Calculations on trigonal Ni3Bi2 [P-3m1, No. 164] with r2SCAN+rVV10 yield a reflectance at 450 nm of 48 %, a reflectance at 550 nm of 53 %, a reflectance at 633 nm of 55 % and a reflectance at 650 nm of 56 %.
Calculations on HgVSbCl6 [P312] with HSE06 hybrid DFT yield a computed band gap of 1.43 eV.
Calculations on cubic zinc indium selenide [Fd-3m, No. 227] with r2SCAN+rVV10 yield an electron effective mass for density of states calculations of 0.078 m0, a conduction-band effective DOS at 300 K of 5.5e+17 cm⁻³, an energy distance from the lowest conduction band to the next of 0.51 eV, a m_h of 1.1 m0, a valence band DOS mass of 7.3 m0 and an effective density of states for holes at T = 300 K of 5e+20 cm⁻³.
Calculations on orthorhombic TiGeSe4 [Cmc21, No. 36] with HSE06 hybrid DFT yield a computed direct gap E_g^dir of 1.02 eV and a computed E_g (with SOC) of 0.92 eV.
Calculations on Nd(OH)2Cl [P21/m] with r2SCAN meta-GGA yield a K_0 of 60 GPa.
With r2SCAN meta-GGA, we obtain for ZnSeO4 [I-4] an O-site V_zz of 17.4 ×10²¹ V/m², an EFG asymmetry (O) of 0.25, a magnitude of C_Q(O) of 10.8 MHz and a maximum oxygen nuclear quadrupole resonance (NQR) frequency of 3.20 MHz.
Calculations on monoclinic Ba2BiTe4 [C2/m, No. 12] with r2SCAN+rVV10 yield a formation energy per atom of -1.23 eV/atom.
With r2SCAN meta-GGA, we obtain for orthorhombic LaRh3Sb [Cmcm, No. 63] an ε_2 at 3 eV excluding the intraband (Drude) term of 15 and an ε_2 at 5 eV excluding the intraband (Drude) term of 8.8.